Calculated properties

[DFT (r2SCAN)] Sr2ZnGeN(010) (P2_1/m, #11), 7.5 Å film: density of states within about 0.2 eV of the Fermi energy = 0.692 states/eV per atom
[hybrid DFT (HSE06)] V5Ga3(100) (I-4m2, #119), 5.5 Å film: density of states within about 0.2 eV of the Fermi energy = 0.640 states/eV per atom
[DFT-PBEsol] CrRu2 (P63/mmc), (10-10) surface, 10.7 Å film: density of states within about 0.2 eV of the Fermi energy = 0.959 states/eV per atom, spin polarisation in the vicinity of the Fermi level = 21.49 %, maximum atom-resolved spin moment = 2.056 μ_B
[MS-PBEl] TiRhP(10-10) (P-62m, #189), 5.4 Å film (remark: doubtful: the cell's symmetry or starting geometry may have kept it from a lower structure): density of states within about 0.2 eV of the Fermi energy = 1.310 states/eV per atom
[DFT-PBEsol] Sc3NiZn2 (P4/mmm, #123): density of states within about 0.2 eV of the Fermi energy = 0.776 states/eV per atom, Voigt–Reuss–Hill shear modulus = 43.09 GPa, isotropic Young's modulus in the Voigt–Reuss–Hill (VRH) scheme = 112.0 GPa, C11 = 132.2 GPa, C12 = 78.21 GPa, C13 = 75.06 GPa
[hybrid DFT (HSE06)] Hf3Ti2C2N3(010) (Imm2, #44), 6.7 Å film: density of states within about 0.2 eV of the Fermi energy = 0.219 states/eV per atom
[r2SCAN+SOC] TiW2 (I4/mmm), (001) surface, 19.0 Å film: density of states within about 0.2 eV of the Fermi energy = 1.050 states/eV per atom
[SCAN] ScAgSn(11-20) (P-6m2, #187), 9.3 Å film: density of states within about 0.2 eV of the Fermi energy = 0.736 states/eV per atom
[PBEsol+SOC] MnFe2Ni2(0001) (R-3m, #166), 4.0 Å film: density of states within about 0.2 eV of the Fermi energy = 1.337 states/eV per atom, maximum atom-resolved spin moment = 3.515 μ_B, max. abs. orbital moment on a single atom = 0.118 μ_B
[DFT-PBEsol] La6GeTe3S2 (C2/m), (010) surface, 19.3 Å film: density of states within about 0.2 eV of the Fermi energy = 0.509 states/eV per atom
[DFT-PBEsol] AgZn4 (C2/m, #12): density of states within about 0.2 eV of the Fermi energy = 0.274 states/eV per atom
[hybrid DFT (HSE06)] ordered Sr0.5Ca0.5NbO3(100) (I-42m, #121), 5.6 Å film: density of states within about 0.2 eV of the Fermi energy = 0.382 states/eV per atom